Calculations on CsK2ScF6 (space group P2_1/c, no. 14) with r2SCAN yield a field gradient Vzz (Cs) of -13.5 ×10²¹ V/m², a field gradient's asymmetry (Cs) of 0.53, a quadrupole coupling size (Cs) of 1.12 MHz, a highest NQR line (Cs) of 0.234 MHz, a field gradient Vzz (K) of -1.85 ×10²¹ V/m² and a field gradient's asymmetry (K) of 0.78. Calculations on Cu4In3Sn (space group Pmm2) with r2SCAN yield a field gradient Vzz (Sn) of 5.87 ×10²¹ V/m² and a field gradient's asymmetry (Sn) of 0.74. With r2SCAN, we obtain for NbMo14Al (space group Cmmm, no. 65) a field gradient Vzz (Nb) of 2.66 ×10²¹ V/m², a field gradient's asymmetry (Nb) of 0.04, a quadrupole coupling size (Nb) of 20.6 MHz, a highest NQR line (Nb) of 3.43 MHz, a field gradient Vzz (Al) of 0.48 ×10²¹ V/m² and a field gradient's asymmetry (Al) of 0.05. Calculations on Ti3IrAl2N (space group Fd-3m, no. 227) with r2SCAN yield a field gradient Vzz (Ti) of 1.77 ×10²¹ V/m², a field gradient's asymmetry (Ti) of 0.57, a quadrupole coupling size (Ti) of 10.6 MHz, a highest NQR line (Ti) of 2.19 MHz, a field gradient Vzz (Al) of 0.57 ×10²¹ V/m² and a field gradient's asymmetry (Al) of 0.00. With r2SCAN, we obtain for MoSi (space group P4/nmm) a field gradient Vzz (Mo) of -1.05 ×10²¹ V/m², a field gradient's asymmetry (Mo) of 0.00, a quadrupole coupling size (Mo) of 0.561 MHz, a highest NQR line (Mo) of 0.168 MHz, a field gradient Vzz (Si) of -2.49 ×10²¹ V/m² and a field gradient's asymmetry (Si) of 0.00. Calculations on Ti2VAlC (space group P4/mmm) with r2SCAN yield a field gradient Vzz (Ti) of -11.3 ×10²¹ V/m², a field gradient's asymmetry (Ti) of 0.16, a quadrupole coupling size (Ti) of 67.7 MHz, a highest NQR line (Ti) of 14.5 MHz, a field gradient Vzz (V) of -13.2 ×10²¹ V/m² and a field gradient's asymmetry (V) of 0.00. Calculations on AgCuRhO4 (space group Imma) with r2SCAN+U yield a field gradient Vzz (Ag) of 4.73 ×10²¹ V/m², a field gradient's asymmetry (Ag) of 0.26, a field gradient Vzz (Cu) of -11.4 ×10²¹ V/m², a field gradient's asymmetry (Cu) of 0.32, a quadrupole coupling size (Cu) of 60.9 MHz and a highest NQR line (Cu) of 31.0 MHz. Calculations on C4H10INO (space group P2_1/c, no. 14) with r2SCAN+rVV10 yield a field gradient Vzz (O) of -19.0 ×10²¹ V/m², a field gradient's asymmetry (O) of 0.85, a quadrupole coupling size (O) of 11.7 MHz, a highest NQR line (O) of 3.18 MHz, a field gradient Vzz (N) of -1.65 ×10²¹ V/m² and a field gradient's asymmetry (N) of 0.96.